1. (101)-oriented alpha-cristobalite SiO₂ with 4.9 surface NH₂ sites per nm², band of the scissor of NH2 bonded to Si (3 modes per cell) at the reacting site before the step N-H* + Hf(NEtMe)4 → N-Hf(NEtMe)3* + HNEtMe, 1.6 nm² cell: GGA-PBEsol (remark: not checked against measurements; one of several forms of this termination; rough, from few k-points) in-plane IR intensity per cell (x + y) 20 km/mol
2. amorphous InGaZnO4, In atom (bonded to 5 O and 1 H; to 6 O without the defect; 1.91 Å from the defect) at an O vacancy holding one H (charge -1; as H on metal; the missing O was bonded to 1 In, 1 Ga and 1 Zn; nearest metals Zn at 2.0 Å, In at 2.1 Å, Ga at 2.2 Å, Ga at 2.6 Å and Ga at 2.9 Å): r²SCAN (remark: not checked against measurements; a learned potential made the glass; it may ionize in a larger cell; metals trap two of the electrons, and in HSE06 such forms are almost never as stable as charge +1; without the cell's charged background, about 0.2 eV higher per unit of positive charge; with the core hole its sign may differ) initial-state ΔBE(In 1s) vs. the In mean in the defect-free film -0.13 eV, In 1s binding energy shift in the initial-state approximation, relative to the same atom without the defect 0.13 eV